When the reaction Ru(Me-amd)2(CO)2* → Ru(Me-amd)2(CO)* + CO* on Ru(10-15) precovered with 5.9 NH per nm² (1.69 nm² cell, Me-amd: N,N'-dimethylacetamidinate) is calculated with rev-vdW-DF2 (remark: this method missed its lab check on clean surfaces' barriers; the layer rearranges into a higher form than its reference, and a lower one may exist; the search may have missed a lower arrangement of the layer), the activation barrier relative to the adsorbed reactant is 0.34 eV and the change in apparent activation energy relative to the clean surface, both measured from the gas phase is 2.67 eV.
We ran LAK ΔSCF on r²SCAN geometries on an O atom (neighbours Zn at 1.86 Å (which has 4 O), Zn at 1.91 Å (5 O), In at 2.04 Å (5 O); H at 2.17 Å; 2.16 Å from the defect) at an O vacancy with one H 2.5 Å away (charge -1; as H on metal; the missing O was bonded to 1 In and 3 Zn; the metals nearest to the vacant site are Zn at 1.5 Å, Zn at 1.7 Å, In at 2.1 Å, Zn at 2.1 Å and Zn at 3.1 Å) in amorphous ternary oxide containing indium and zinc in a mole ratio of 1 to 3 (remark: not checked against measurements; a learned potential made the glass; it may ionize in a larger cell; metals trap two of the electrons, and in HSE06 such forms are almost never as stable as charge +1; without the cell's charged background, about 0.2 eV higher per unit of positive charge) and found that its O 1s binding energy relative to the average for oxygen in the defect-free film is -0.73 eV.
When a gain peak (mostly the symmetric C-H stretch of CH3 bonded to N; the higher in wavenumber of 2 such) in the infrared difference spectrum (after less before, reacting groups only, field normal to the surface, 20 cm-1 line width) of the step Hf(NMe2)4 → Hf(NMe2)3* + NMe2* on pristine Al(111) slab (cell covering 1.1 square nanometres) is calculated with r²SCAN+rVV10 (remark: not checked against measurements; the product may have lower forms), the IR band strength gained per cell, quoted for a single line with the same peak height is 70 km/mol.
When an O atom (neighbours Ga at 1.88 Å (which has 4 O), Ga at 1.88 Å (4 O), Ga at 1.94 Å (4 O); 2.22 Å from the defect) at an O vacancy (charge +2; the missing O was bonded to 2 In and 2 Ga; nearest metals Ga at 1.7 Å, Ga at 2.2 Å, In at 2.5 Å, In at 2.9 Å and Ga at 3.1 Å) in amorphous In-Ga oxide (In:Ga = 1:5) is calculated with r²SCAN ΔSCF (remark: not checked against measurements; a learned potential made the glass; includes a lasting rearrangement of the glass; without the cell's charged background, about 0.2 eV higher per unit of positive charge), the O 1s binding energy relative to the average for oxygen in the defect-free film is 1.09 eV.
When an Al$_{Hf}$-W$_{Hf}$ pair in m-HfO$_{2}$ (charge -2, spin 3/2, about C1 symmetry, nucleus: Hf with 7 O at 2.03 to 2.27 Å, 3.12 Å from the atom with the most spin) is calculated with PBEsol on HSE06 geometries, the spin density integrated over the atom's Voronoi cell is 0.020 electrons.
We ran HSE06 on r²SCAN geometries on ZnSe (F-43m) with 6.25% of the Se atoms replaced by Br (1.4×10²¹ cm⁻³) (periodic charge-neutral doping, pristine r2SCAN lattice constants, SOC not included) (remark: this method missed its lab check; the sampled k-points may miss some valleys) and found that its absorption-edge upshift ΔE (undoped host + jellium, same electron concentration n) is 1.495 eV, its optical effective mass of the undoped host with the same number of electrons added in a jellium background is 0.388 m₀ and its unscreened plasma frequency of the undoped host with the same number of electrons in a jellium background is 2.21 eV.
We ran PBEsol on HSE06 geometries on Cl on O's site next to Sr on Zr's site in monoclinic ZrO2 (P21/c) (charge -2, spin 1/2, on the O site with 3 Zr at a mean 2.09 Å, about C1 symmetry, nucleus: O with 4 Zr at 2.14 to 2.30 Å, 3.75 Å from the atom with the most spin) and found that its isotropic part of the ¹⁷O hyperfine tensor is -0.05 MHz, its axial component of the ¹⁷O hyperfine tensor, (A∥ − A$_{iso}$)/2 is -2.42 MHz, its C$_{Q}$(¹⁷O) is -0.40 MHz and its spin density integrated over the atom's Voronoi cell is 0.023 electrons.
When the gas-phase ion-pair formation e⁻ + Si(NMe2) → Si⁻ + NMe2⁺ (rearranged) + e⁻ is calculated with r²SCAN-D4//ωB97X-D3(BJ) (remark: not checked against measurements), the 0 K thermochemical threshold energy is 8.26 eV.
We ran PBEsol on the band of the antisymmetric Si-C stretch of CH3 bonded to Si (mixed with the motion of the slab's own bonds; rock of CH3 bonded to Si; 2 modes per cell) at the reacting site before the step O-SiMe3* + SiCl4 → O-SiCl3* + SiMe3Cl (earlier: SiMe3(NMe2) binds at O-H and loses NMe2 as HNMe2) on α-cristobalite SiO2(101) with 4.9 single silanols per nm² (1.6 nm² cell) (remark: not checked against measurements; less sure, as it couples to atoms that were held) and found that its surface-normal component of the infrared intensity per cell is 0.1 km/mol.
When B migration by the interstitial mechanism in Pd2Si (P-62m) (in the fastest direction, nearly isotropic, under 1 bar each of B2H6 and H2, as if the solution stayed dilute and no compound formed) is calculated with PBEsol + harmonic transition-state theory on rescaled r²SCAN geometries and vibrations (remark: not checked against measurements), the base-10 logarithm of the permeability in atoms per meter per second at 100 °C is -1.7.
When the reaction CHC(O)CC(O)O* + O* → CC(O)CC(O)O* + OH* on Ir(100) is calculated with harmonic transition-state theory on rev-vdW-DF2 (remark: this method missed its lab check on barriers; a lower minimum lies just before the saddle), the log10(k$_{f}$/s⁻¹) at 200 °C, per site at unit coverages is 6.8, the log10(k$_{f}$/s⁻¹) at 300 °C, per site at unit coverages is 7.9 and the log10(k$_{f}$/s⁻¹) at 400 °C, per site at unit coverages is 8.7.
When one boron atom adsorbed on the bare (001) face of β-phase Mo$_{2}$N is calculated with rev-vdW-DF2 (remark: the same calculation in r2SCAN+rVV10 missed its lab check on barriers), the hopping diffusion barrier E$_{hop}$ along the lowest-barrier direction is 2.504 eV.